formula & space group & case & functional & remark & computed bandgap energy [eV] & measured \\
\hline
Cu$_2$ZnSiSe$_2$Te$_2$ & Fmm2 & - & r²SCAN & - & 0.35 & - \\
MgCd$_2$S$_2$Se & I-4m2 & - & HSE & - & 2.40 & - \\
Ti$_2$AlRh & P4/mmm & - & AM05 & - & 0.00 & - \\
YCd$_2$PO$_6$ & R-3 & - & HSE & - & 3.61 & - \\
ordered Cs$_{1.5}$K$_{0.5}$PtH$_2$ & P-4m2 & - & r²SCAN+D3(BJ)-ATM & - & 1.94 & - \\
VNi & Cmmm & lattice parameters set to VRh values & HISS & - & 0.00 & - \\
CrAlSe$_3$ & Cmc2$_1$ & - & HSE & - & 1.24 & - \\
HfCu$_2$Zn & Fm-3m & - & rSCAN & - & 0.00 & - \\
Ba2SrPbSe4 & P2/m & +0.75% biaxial strain in the (001) plane & HSE & - & 2.89 & - \\
TiMo2Se6 & P3m1 & -1% biaxial strain in the (0001) plane & r²SCAN & - & 0.00 & - \\
HgF & I4/mmm & - & HISS & - & 2.29 & - \\
ordered Ge$_{0.2}$Si$_{0.8}$ & Imm2 & - & PBE0 & - & 1.65 & Ge0.2Si0.8 (alloy, amorphous): optical gap 1.62 eV (film, hydrogenated (a-Si1-xGex:H), glow discharge) \\
LaPd$_4$Zn & Cmmm & - & SCAN & - & 0.00 & - \\
SrCuZnGa & R3m & - & r²SCAN & - & 0.00 & - \\
SrCr$_2$C$_2$ & I4/mmm & - & HISS & - & 0.00 & - \\
Ge$_7$S$_5$SeTe & R3m & - & r²SCAN & doubtful: it relaxed to a cell whose proportions differ from the given one's by over 8% & 0.30 & - \\